CaIr2O6 [P-31m] by r2SCAN meta-GGA -> calculated density 7.46 g/cm3, signed distance to the hull of all other phases (positive above) 15 meV atom⁻¹, E_coh 5.11 eV per atom
Ni2Sb3Te [No. 6] by r²SCAN+rVV10 -> calculated density 7.94 g/cm3, signed distance to the hull of all other phases (positive above) 10 meV atom⁻¹, E_coh 3.67 eV per atom, total DOS at the Fermi energy 0.42 per eV per atom
Li6Si2O7 [No. 113] by r²SCAN+rVV10 -> calculated density 2.46 g/cm3, signed distance to the hull of all other phases (positive above) 17 meV atom⁻¹, E_coh 5.26 eV per atom
Co3FeZr2 [No. 166] by r2SCAN meta-GGA -> calculated density 8.05 g/cm3, signed distance to the hull of all other phases (positive above) 68 meV atom⁻¹, E_coh 5.25 eV per atom, total DOS at the Fermi energy 0.73 per eV per atom
anti-K2NiF4-type K4OBr2 by r2SCAN meta-GGA -> calculated density 2.53 g/cm3, signed distance to the hull of all other phases (positive above) -1 meV atom⁻¹, E_coh 2.92 eV per atom
Cu4TiTe4 [I-42m] by r2SCAN meta-GGA -> calculated density 6.31 g/cm3, signed distance to the hull of all other phases (positive above) 0 meV atom⁻¹, E_coh 3.61 eV per atom
Y4P3 [No. 166] by r2SCAN meta-GGA -> calculated density 4.23 g/cm3, signed distance to the hull of all other phases (positive above) 26 meV atom⁻¹, E_coh 5.40 eV per atom, total DOS at the Fermi energy 0.30 per eV per atom
Ni3V2O8 [Cmce] by r2SCAN meta-GGA -> calculated density 4.93 g/cm3, signed distance to the hull of all other phases (positive above) -24 meV atom⁻¹, E_coh 5.51 eV per atom; vs measured: density 4.86 g/cm³ (powder, X-ray density, X-ray and neutron diffraction)